Computed values

compound & symmetry & case & method & remark & total magnetic moment per atom [Bohr magnetons per atom] \\
\hline
W2MoVTe8 & P3m1 & (0001) plane strained biaxially by +1.5%, remaining dimensions unchanged & HSE06 & - & 0.08 \\
Sr2MnMoO6 & I4/m & - & HSE06 & doubtful & 0.13 \\
DyNi2Pb & Fm-3m & - & r2SCAN & - & 1.29 \\
SrFe2ZrO6 & P4/mmm & - & HSEsol & - & 0.43 \\
Ba3Ta2CrO9 & P-3m1 & uniaxial [0001] strain of -1% & HSE06 & - & 0.13 \\
α-O & C2/m & at 3 GPa & HSE06+D3 & - & 1.00 \\
Sc4IrCoAu2 & R-3m & - & r2SCAN & - & 0.10 \\
Mn4Pd3Ni & I4/mmm & on the lattice of Mn4Co3Ni & HSE06 & - & 2.33 \\
FeCoSi & Pnma & (010) in-plane biaxial strain of +1.2% & r2SCAN & - & 0.94 \\
ZrVSi & P-62m & on the lattice of ZrTiSi & HSE06 & - & 0.70 \\
GdYO4 & Cm & - & DD-RSH-CAM & - & 1.17 \\
CoPtPd2 & I-4m2 & - & HSEsol & - & 0.79 \\
Mg2CuAs2O8 & P-1 & - & PBEsol+SOC & - & 0.08 \\
KVHFCl2 & Pmmm & - & HSE06 & - & 0.33 \\
TiCoPtAl & F-43m & uniaxial [001] strain of +2.4% & r2SCAN+rVV10 & - & 0.50 \\
Ba2RuFeSe6 & Fm-3m & - & PBEsol+SOC & - & 0.55 \\